Simulation summary

According to TM, BaPt4In6 in P-6m2 has a D(E) averaged from about 0.4 eV below to about 0.4 eV above EF of 0.359 states/eV per atom.

At the PBEsol level, a neutral Co-on-Zn antisite (site 1 of 4) in Co2AgZn9 in P4/mmm (48-atom cell) shows a D(E) averaged from about 0.4 eV below to about 0.4 eV above EF of 0.513 states/eV per atom, a spin polarization ratio near the Fermi energy of -3.93 %, a total spin magnetic moment of the cell of 0.468 Bohr magnetons and a largest on-site spin moment of 0.450 Bohr magnetons.

At the r2SCAN+rVV10 level, Br substituting for B in NiB in Cmcm (1 in 12) shows a D(E) averaged from about 0.4 eV below to about 0.4 eV above EF of 0.383 states/eV per atom.

According to PBEsol, the V_Ca^0 defect in CaScAu4Al2 in R-3m (32-atom host supercell) has a D(E) averaged from about 0.4 eV below to about 0.4 eV above EF of 0.462 states/eV per atom.

According to LDA, ScPt6Zn in P4/mmm has a D(E) averaged from about 0.4 eV below to about 0.4 eV above EF of 0.689 states/eV per atom.

At the mBEEF level, Sc8PdCu2 in C2/m shows a D(E) averaged from about 0.4 eV below to about 0.4 eV above EF of 0.889 states/eV per atom.

According to r2SCAN+rVV10, Zr2TiVTe8 in C2/m has a D(E) averaged from about 0.4 eV below to about 0.4 eV above EF of 0.394 states/eV per atom, a spin polarization ratio near the Fermi energy of 37.19 % and a largest on-site spin moment of 1.777 Bohr magnetons.

According to PBEsol, Co4Si5 in P21/m has a D(E) averaged from about 0.4 eV below to about 0.4 eV above EF of 0.404 states/eV per atom.